According to r2SCAN meta-GGA, rhombohedral Li3Sc3USe8 in R-3m, no. 166 has a me* (DOS) of 3.8 m_e, a conduction band effective density of states Nc at room temperature of 1.9e+20 per cm³, an energy difference from the first conduction band to the next with the same spin of 0.29 eV, a mh* of 0.91 m_e, a mdh* of 1.5 m_e and a hole effective density of states (Nv) at room temperature of 4.6e+19 per cm³.

According to r2SCAN meta-GGA, trigonal KGd(SeO4)2 in P-3m1, no. 164 has a me* (DOS) of 0.42 m_e, a conduction band effective density of states Nc at room temperature of 6.8e+18 per cm³, an energy difference from the first conduction band to the next with the same spin of 1.04 eV, a spin splitting between the conduction band edges of 0.16 eV, a mh* of 8.5 m_e and a mdh* of 6.3 m_e.

According to r2SCAN meta-GGA, LiPdInF6 in P42nm has a me* (DOS) of 33 m_e, a conduction band effective density of states Nc at room temperature of 4.8e+21 per cm³, an energy difference from the first conduction band to the next with the same spin of 0.00 eV, a mh* of 28 m_e, a mdh* of 19 m_e and a hole effective density of states (Nv) at room temperature of 2e+21 per cm³.

According to r2SCAN+rVV10, Rb14Ba2O9 in P-3 has a me* (DOS) of 0.42 m_e, a conduction band effective density of states Nc at room temperature of 6.8e+18 per cm³, a gap to the next-higher conduction band of 0.99 eV, a mh* of 18 m_e, a mdh* of 17 m_e and a hole effective density of states (Nv) at room temperature of 1.8e+21 per cm³.

According to r2SCAN meta-GGA, monoclinic RbRh(SO4)2 in C2/m, no. 12 has a me* (DOS) of 7.5 m_e, a conduction band effective density of states Nc at room temperature of 5.1e+20 per cm³, a gap to the next-higher conduction band of 0.40 eV, a mh* of 3.5 m_e, a mdh* of 10 m_e and a hole effective density of states (Nv) at room temperature of 8.2e+20 per cm³.

According to r2SCAN+rVV10, Na2CeAs2 in P-3m1 has a me* (DOS) of 24 m_e, a conduction band effective density of states Nc at room temperature of 3e+21 per cm³, a gap to the next-higher conduction band of 0.03 eV, a mh* of 1.6 m_e, a mdh* of 7.8 m_e and a hole effective density of states (Nv) at room temperature of 5.5e+20 per cm³.

According to r2SCAN+rVV10, orthorhombic RaPb2S3 in Immm, no. 71 has a me* (DOS) of 1.1 m_e, a conduction band effective density of states Nc at room temperature of 3e+19 per cm³, a gap to the next-higher conduction band of 0.03 eV, a mh* of 0.45 m_e, a mdh* of 0.72 m_e and a hole effective density of states (Nv) at room temperature of 1.5e+19 per cm³.

At the r2SCAN+U level, cubic NaBa4U3O12 in Im-3m, no. 229 shows a me* (DOS) of 11 m_e, a conduction band effective density of states Nc at room temperature of 8.6e+20 per cm³, an energy difference from the first conduction band to the next with the same spin of 0.00 eV, a mdh* of 45 m_e, a hole effective density of states (Nv) at room temperature of 7.7e+21 per cm³ and a separation of the two highest valence bands in the VBM spin channel of 0.00 eV.

At the r2SCAN+rVV10 level, orthorhombic KAuPuSe3 in Cmcm, no. 63 shows a me* (DOS) of 7.4 m_e, a conduction band effective density of states Nc at room temperature of 5e+20 per cm³, an energy difference from the first conduction band to the next with the same spin of 0.00 eV, a mh* of 1.9 m_e, a mdh* of 3.0 m_e and a hole effective density of states (Nv) at room temperature of 1.3e+20 per cm³.

According to r2SCAN+U, Pb2Mn3(HPO4)2(PO4)2 in P21/c has a me* (DOS) of 2.4 m_e, a conduction band effective density of states Nc at room temperature of 9.4e+19 per cm³, an energy difference from the first conduction band to the next with the same spin of 0.02 eV, a mh* of 26 m_e, a mdh* of 11 m_e and a hole effective density of states (Nv) at room temperature of 9.3e+20 per cm³.

According to r2SCAN meta-GGA, rhombohedral RbPaN2 in R-3m, no. 166 has a me* (DOS) of 1.6 m_e, a conduction band effective density of states Nc at room temperature of 5.1e+19 per cm³, a gap to the next-higher conduction band of 1.08 eV, a mh* of 0.93 m_e, a mdh* of 2.9 m_e and a hole effective density of states (Nv) at room temperature of 1.2e+20 per cm³.

According to r2SCAN meta-GGA, orthorhombic NaPu(CO3)2 in Pmc21, no. 26 has a me* (DOS) of 11 m_e, a conduction band effective density of states Nc at room temperature of 9e+20 per cm³, an energy difference from the first conduction band to the next with the same spin of 0.00 eV, a spin splitting between the conduction band edges of 0.19 eV, a mh* of 35 m_e and a mdh* of 10 m_e.